First-principles data

Within PBE+D3(BJ), 2H-WSe$_{2}$ (-0.5% biaxial strain in the (0001) plane) is found to have a lowest zone-centre optic mode frequency (negative when imaginary) of 27.12 1/cm, a ⟨ε$_{∞}$⟩ of 13.07 and a long-wavelength index of refraction (isotropic average) of 3.615. When unstrained WSe2 (P63/mmc) is measured, the refractive index is 4.5 (at 589 nm, only one index listed).
Within PBEsol, InAlO$_{3}$ (#194) (+1% biaxial strain in the (0001) plane, other dimensions held) is found to have a lowest zone-centre optic mode frequency (negative when imaginary) of 90.83 1/cm, a ⟨ε$_{∞}$⟩ of 4.007, a long-wavelength index of refraction (isotropic average) of 2.002 and a Δn (n$_{e}$ − n$_{o}$) of -0.053.
Within MACE-MPA-0 (machine-learned potential), In$_{5}$Sn (#155) is found to have a lowest zone-centre optic mode frequency (negative when imaginary) of 18.55 1/cm.
In$_{3}$BN$_{4}$ (#6) was studied in PET-OMAD-S (machine-learned potential), where its lowest zone-centre optic mode frequency (negative when imaginary) equals -443.3 1/cm.